Computed values

Compound	Space group	lab value	Method	Remark	Result
tetragonal Ag1 Sc1 Y2	P4/mmm, tetragonal	-	PET-MAD-S 1.6 (machine-learned potential)	-	G_H 23.22 GPa; polycrystalline Young's modulus (Hill) 60.62 GPa; elastic stiffness coefficient c11 82.92 GPa; elastic stiffness coefficient c12 28.07 GPa; elastic stiffness coefficient c13 43.79 GPa; elastic stiffness coefficient c33 69.77 GPa
cubic ordered Cd₀.₅Zn₀.₅In₂O₄	F-43m, cubic	-	PET-OMAD-S (machine-learned potential)	-	G_H 47.43 GPa; polycrystalline Young's modulus (Hill) 128.1 GPa; elastic stiffness coefficient c11 188.6 GPa; elastic stiffness coefficient c12 120.3 GPa; elastic stiffness coefficient c44 59.09 GPa; Poisson's ratio (Voigt–Reuss–Hill average) 0.351
MgIn2S4	P-42m	-	BLYP	-	G_H 18.01 GPa; polycrystalline Young's modulus (Hill) 45.43 GPa; elastic stiffness coefficient c11 47.56 GPa; elastic stiffness coefficient c12 28.79 GPa; elastic stiffness coefficient c13 22.68 GPa
monoclinic Al1 Ga2 K3 O6	C2/m, monoclinic	-	GGA-PBEsol	-	G_H 67.98 GPa; polycrystalline Young's modulus (Hill) 172.1 GPa; Poisson's ratio (Voigt–Reuss–Hill average) 0.266; polycrystalline longitudinal sound velocity 6.900 km/s; shear sound speed (polycrystalline) 3.897 km/s
monoclinic Mo1 S3 Se3 W2	Cm, monoclinic	-	PET-OMAD-S+D3(BJ) (machine-learned potential)	-	G_H 49.34 GPa; polycrystalline Young's modulus (Hill) 122.1 GPa; Poisson's ratio (Voigt–Reuss–Hill average) 0.237
Ru2GeGa	P4/mmm	-	PET-OMat-S (machine-learned potential)	-	G_H 64.85 GPa; polycrystalline Young's modulus (Hill) 175.5 GPa; elastic stiffness coefficient c11 343.3 GPa; elastic stiffness coefficient c12 128.4 GPa; elastic stiffness coefficient c13 128.2 GPa; elastic stiffness coefficient c33 333.5 GPa
orthorhombic In1 Se1	Pnnm, orthorhombic	-	GGA-PBEsol	-	G_H 19.15 GPa; polycrystalline Young's modulus (Hill) 48.16 GPa; Poisson's ratio (Voigt–Reuss–Hill average) 0.258; polycrystalline longitudinal sound velocity 3.049 km/s; shear sound speed (polycrystalline) 1.743 km/s
monoclinic Cu3 Ga1 In2 O6	C2/m, monoclinic	-	GGA-PBEsol	-	G_H 44.69 GPa; polycrystalline Young's modulus (Hill) 121.5 GPa; Poisson's ratio (Voigt–Reuss–Hill average) 0.360; polycrystalline longitudinal sound velocity 5.647 km/s; shear sound speed (polycrystalline) 2.642 km/s
La2Pt4Zn3Ag	C222	-	PET-MAD-S 1.6 (machine-learned potential)	-	G_H 23.38 GPa; polycrystalline Young's modulus (Hill) 65.59 GPa; maximum zone-centre vibrational frequency of the computational cell 196.3 cm^-1; ΔE_mix vs. I4/mmm LaPt₂Zn₂ and I4/mmm LaPt₂Ag₂ 11.6 meV/atom; Poisson's ratio (Voigt–Reuss–Hill average) 0.403; polycrystalline longitudinal sound velocity 3.538 km/s
LuScIn2N4	Cmmm	-	MACE-MPA-0 (machine-learned potential)	-	G_H 125.4 GPa; polycrystalline Young's modulus (Hill) 306.6 GPa; Poisson's ratio (Voigt–Reuss–Hill average) 0.223; polycrystalline longitudinal sound velocity 6.499 km/s; shear sound speed (polycrystalline) 3.883 km/s; Debye temperature (elastic) 549.5 K
Pt10PdAu	C2/m	-	EAM (force field)	-	G_H 56.61 GPa; polycrystalline Young's modulus (Hill) 158.8 GPa; maximum zone-centre vibrational frequency of the computational cell 176.5 cm^-1; ΔE_mix vs. Cmmm Pt₅Pd and Cmmm Pt₅Au 1.031 meV/atom; Poisson's ratio (Voigt–Reuss–Hill average) 0.403; polycrystalline longitudinal sound velocity 4.110 km/s
monoclinic Cd1 Hg2 S1 Se1 Te1	P2₁, monoclinic	-	Stillinger-Weber (force field)	-	G_H 21.55 GPa; polycrystalline Young's modulus (Hill) 56.87 GPa; maximum zone-centre vibrational frequency of the computational cell 341.6 cm^-1; ΔE_mix vs. Cmc21 CdHg₂S₂Se and Cmc21 CdHg₂Te₂Se 5.681 meV/atom; Poisson's ratio (Voigt–Reuss–Hill average) 0.319; polycrystalline longitudinal sound velocity 3.344 km/s
orthorhombic Ge1 Li2 S1 Se2	Imm2, orthorhombic	-	PET-MAD-S 1.6 (machine-learned potential)	doubtful: the cell is unstable against strain in DFT	G_H 11.74 GPa; polycrystalline Young's modulus (Hill) 31.59 GPa; Poisson's ratio (Voigt–Reuss–Hill average) 0.346; polycrystalline longitudinal sound velocity 3.811 km/s; shear sound speed (polycrystalline) 1.851 km/s; Debye temperature (elastic) 219.8 K
tetragonal ordered Mg₀.₂Cd₀.₈Te	I-4m2, tetragonal	-	PET-OMAD-S (machine-learned potential)	-	G_H 12.53 GPa; polycrystalline Young's modulus (Hill) 33.98 GPa; elastic stiffness coefficient c11 60.18 GPa; elastic stiffness coefficient c12 23.65 GPa; elastic stiffness coefficient c13 34.22 GPa; elastic stiffness coefficient c33 48.88 GPa
BeMgSi2As4	I-42m	-	PET-OMAD-S (machine-learned potential)	-	G_H 36.20 GPa; polycrystalline Young's modulus (Hill) 92.47 GPa; elastic stiffness coefficient c11 102.1 GPa; elastic stiffness coefficient c12 51.12 GPa; elastic stiffness coefficient c13 53.13 GPa; elastic stiffness coefficient c33 103.6 GPa
hexagonal Lu1 N2 Ta1	P6₃/mmc, hexagonal	-	PET-MAD-S 1.6 (machine-learned potential)	-	G_H 173.1 GPa; polycrystalline Young's modulus (Hill) 420.2 GPa; elastic stiffness coefficient c11 472.4 GPa; elastic stiffness coefficient c12 140.3 GPa; elastic stiffness coefficient c13 123.7 GPa; elastic stiffness coefficient c33 481.4 GPa
orthorhombic Au1 Cu1	Pmmn, orthorhombic	Au1 Cu1 (fcc, Fm-3m): Young's modulus = 102.97 GPa (polycrystal)	PET-OMAD-S (machine-learned potential)	-	G_H 30.53 GPa; polycrystalline Young's modulus (Hill) 85.94 GPa; Poisson's ratio (Voigt–Reuss–Hill average) 0.408; polycrystalline longitudinal sound velocity 3.597 km/s; shear sound speed (polycrystalline) 1.421 km/s; Debye temperature (elastic) 197.5 K
orthorhombic Br1 Cl1 Cs2 I2 Mg1	Immm, orthorhombic	-	PET-MAD-S 1.6+D3(BJ) (machine-learned potential)	-	G_H 6.96 GPa; polycrystalline Young's modulus (Hill) 18.49 GPa; Poisson's ratio (Voigt–Reuss–Hill average) 0.327; polycrystalline longitudinal sound velocity 2.560 km/s; shear sound speed (polycrystalline) 1.297 km/s; Debye temperature (elastic) 129.0 K
orthorhombic Ga1 Hf1 Ni4	Cmmm, orthorhombic	-	SevenNet-0 (machine-learned potential)	-	G_H 68.21 GPa; polycrystalline Young's modulus (Hill) 181.6 GPa; Poisson's ratio (Voigt–Reuss–Hill average) 0.331; polycrystalline longitudinal sound velocity 5.172 km/s; shear sound speed (polycrystalline) 2.598 km/s; Debye temperature (elastic) 366.8 K
cubic Ag2 In1 Ta1	F-43m, cubic	-	PET-OMAD-S (machine-learned potential)	-	G_H 18.16 GPa; polycrystalline Young's modulus (Hill) 52.02 GPa; elastic stiffness coefficient c11 128.2 GPa; elastic stiffness coefficient c12 126.9 GPa; elastic stiffness coefficient c44 57.50 GPa; Poisson's ratio (Voigt–Reuss–Hill average) 0.432
rhombohedral Au1 P1 Sr2	R3m, rhombohedral	-	GGA-PBEsol	-	G_H 16.78 GPa; polycrystalline Young's modulus (Hill) 43.31 GPa; E − E(Fm-3m) 84.01 meV/atom; Poisson's ratio (Voigt–Reuss–Hill average) 0.290; polycrystalline longitudinal sound velocity 3.213 km/s
orthorhombic F1 Sc1 Se1	Cmcm, orthorhombic	-	PET-MAD-S 1.6 (machine-learned potential)	-	G_H 37.52 GPa; polycrystalline Young's modulus (Hill) 94.86 GPa; maximum zone-centre vibrational frequency of the computational cell 520.6 cm^-1; Poisson's ratio (Voigt–Reuss–Hill average) 0.264; polycrystalline longitudinal sound velocity 5.212 km/s; shear sound speed (polycrystalline) 2.951 km/s
La2Rh4NiPtB2	I4/mmm	-	SevenNet-l3i5 (machine-learned potential)	-	G_H 34.06 GPa; polycrystalline Young's modulus (Hill) 95.47 GPa; elastic stiffness coefficient c11 207.0 GPa; elastic stiffness coefficient c12 152.1 GPa; elastic stiffness coefficient c13 122.2 GPa; elastic stiffness coefficient c33 248.3 GPa
monoclinic S1 Se3 Sn1 Zn2	Cm, monoclinic	-	PET-OMat-S (machine-learned potential)	-	G_H 19.52 GPa; polycrystalline Young's modulus (Hill) 48.38 GPa; maximum zone-centre vibrational frequency of the computational cell 308.5 cm^-1; ΔE_mix vs. I-42m Zn₂SnSe₄ and I-42m Zn₂SnS₄ 2.618 meV/atom; Poisson's ratio (Voigt–Reuss–Hill average) 0.239; polycrystalline longitudinal sound velocity 3.466 km/s